Computed values

anatase-type zirconia; LDA (remark: doubtful: it includes the strain energy of another functional's geometry); energy relative to the fluorite phase 56.27 meV atom⁻¹